Computed values

Formula	Symmetry	System	Theory	Result
NbScC2	R-3m	-	r²SCAN	logarithmic average phonon frequency ω_log in r2SCAN 33.0 meV; twice the first moment of the Eliashberg function α²F(ω) in r2SCAN 589 meV²
Sn2TlSb	P4/mmm	-	r2SCAN+rVV10	net magnetic moment μ 0.00 μ_B/atom
cristobalite-type BPO4	I-4	temperature: 300	r²SCAN	r2SCAN Boltzmann-transport lattice thermal conductivity κl along the best-conducting direction at 300 K 57.95 W/(m K); average lattice thermal conductivity κL at 300 K without isotope scattering (Boltzmann transport equation, r2SCAN) 55.41 W/(m K); four-phonon contribution to the total scattering rate of heat-carrying phonons at 300 K (BTE, r2SCAN) 7.4 %; phonon mean-free-path at a normalised accumulated thermal conductivity of 0.5 at 300 K (Peierls–Boltzmann equation, r²SCAN) 53.2 nm; κph,a (300 K, r2SCAN BTE) 57.95 W/(m K); component of the lattice thermal conductivity tensor along b at 300 K (DFT-r2SCAN, BTE) 57.95 W/(m K)
ordered In0.5Ga0.5Te	R3m	temperature: 600, bands: hse06, carriers: electrons, doping: 19	AMSET without the carriers' screening of phonons (r2SCAN's bands fitted to HSE06's, with spin-orbit coupling)	electron mobility at 600 K (AMSET) 90 cm²/Vs; electron drift mobility along the second-best axis at T = 600 K from AMSET 92 cm²/Vs; Fröhlich scattering fraction for electrons in the impurity-free crystal at 600 K 76 %; polar optical phonon scattering rate of electrons in the pure crystal at 600 K 50.0 per ps; AMSET-calculated mobility at 600 K for an electron concentration of 10¹⁹ cm⁻³ 68 cm²/Vs; n-type electrical conductivity from AMSET at a carrier density of 10¹⁹ cm⁻³ and T = 600 K 109 S/cm
VNbLaBaO6	C2/m	-	r²SCAN	D_calc 6.56 g/cm3; cohesive energy 6.62 eV atom⁻¹
orthorhombic MoO3	-	-	r2SCAN+D4	r2SCAN Boltzmann-transport lattice thermal conductivity κl along the best-conducting direction at 300 K 11.30 W/(m K)
Ir2SnBaO6	C2/m	-	r²SCAN	average volume per atom 15.8 Å3/atom
Tl2Sb2O(PO4)2	Cm	-	r²SCAN	enthalpy of formation -1.80 eV atom⁻¹